Within r²SCAN, TiBaGe₂O₇ in C2, no. 5 is found to have a field gradient Vzz (Ba) of -18.0 ×10²¹ V/m², a field gradient's asymmetry (Ba) of 0.59, a quadrupole coupling size (Ba) of 103 MHz, a highest NQR line (Ba) of 54.3 MHz, a field gradient Vzz (Ti) of -6.69 ×10²¹ V/m² and a field gradient's asymmetry (Ti) of 0.26.

Within r²SCAN, PtNaRbF₆ in P312, no. 149 is found to have a field gradient Vzz (Rb) of -3.77 ×10²¹ V/m², a field gradient's asymmetry (Rb) of 0.00, a quadrupole coupling size (Rb) of 12.2 MHz, a highest NQR line (Rb) of 6.09 MHz, a field gradient Vzz (Na) of 0.75 ×10²¹ V/m² and a field gradient's asymmetry (Na) of 0.00.

(NH4)2Ni(H2P2O7)2·2H2O in P-1 was studied in r²SCAN+U+rVV10, where its field gradient Vzz (N) equals 0.38 ×10²¹ V/m², its field gradient's asymmetry (N) equals 0.82, its quadrupole coupling size (N) equals 0.187 MHz, its highest NQR line (N) equals 0.178 MHz, its field gradient Vzz (Ni) equals 2.87 ×10²¹ V/m² and its field gradient's asymmetry (Ni) equals 0.86.

Within r²SCAN, Fe8Al4C in Pmm2 is found to have a field gradient Vzz (C) of 0.08 ×10²¹ V/m² and a field gradient's asymmetry (C) of 0.95.

Within r²SCAN, AlGa₂Pt₅ in Pbam, no. 55 is found to have a field gradient Vzz (Ga) of 4.53 ×10²¹ V/m², a field gradient's asymmetry (Ga) of 0.23, a quadrupole coupling size (Ga) of 18.7 MHz, a highest NQR line (Ga) of 9.45 MHz, a field gradient Vzz (Al) of -2.17 ×10²¹ V/m² and a field gradient's asymmetry (Al) of 0.88.

Within r²SCAN, Sc₂B₃C₂ in Cmmm, no. 65 is found to have a field gradient Vzz (Sc) of 3.00 ×10²¹ V/m², a field gradient's asymmetry (Sc) of 0.01, a quadrupole coupling size (Sc) of 16.0 MHz, a highest NQR line (Sc) of 3.42 MHz, a field gradient Vzz (C) of -0.85 ×10²¹ V/m² and a field gradient's asymmetry (C) of 0.76.

ordered CdTe₀.₂S₀.₈ in I4̄m2, no. 119 was studied in r²SCAN+rVV10, where its field gradient Vzz (Te) equals 15.2 ×10²¹ V/m² and its field gradient's asymmetry (Te) equals 0.00.

Bi₃O₄F in C2, no. 5 was studied in r²SCAN, where its field gradient Vzz (F) equals 2.97 ×10²¹ V/m² and its field gradient's asymmetry (F) equals 0.73.

Within r²SCAN+U, NiCu₂AgCl₆ in P1̄, no. 2 is found to have a field gradient Vzz (Ag) of -1.73 ×10²¹ V/m², a field gradient's asymmetry (Ag) of 0.98, a field gradient Vzz (Cu) of 2.02 ×10²¹ V/m², a field gradient's asymmetry (Cu) of 0.38, a quadrupole coupling size (Cu) of 10.7 MHz and a highest NQR line (Cu) of 5.49 MHz.

Within r²SCAN, Al₆PtLa₂ in P3̄m1, no. 164 is found to have a field gradient Vzz (La) of 3.52 ×10²¹ V/m², a field gradient's asymmetry (La) of 0.00, a quadrupole coupling size (La) of 17.5 MHz, a highest NQR line (La) of 3.75 MHz, a field gradient Vzz (Al) of -1.86 ×10²¹ V/m² and a field gradient's asymmetry (Al) of 0.50.

Within r²SCAN, Ta₃HfMg₂N₆ in C2/m, no. 12 is found to have a field gradient Vzz (Mg) of -0.36 ×10²¹ V/m², a field gradient's asymmetry (Mg) of 0.05, a quadrupole coupling size (Mg) of 1.75 MHz, a highest NQR line (Mg) of 0.526 MHz, a field gradient Vzz (Hf) of 7.68 ×10²¹ V/m² and a field gradient's asymmetry (Hf) of 0.36.

Ir₅MoMg₂B₂ in P4/mbm, no. 127 was studied in r²SCAN, where its field gradient Vzz (Mg) equals 0.27 ×10²¹ V/m², its field gradient's asymmetry (Mg) equals 0.73, its quadrupole coupling size (Mg) equals 1.30 MHz, its highest NQR line (Mg) equals 0.359 MHz, its field gradient Vzz (Mo) equals -9.31 ×10²¹ V/m² and its field gradient's asymmetry (Mo) equals 0.00.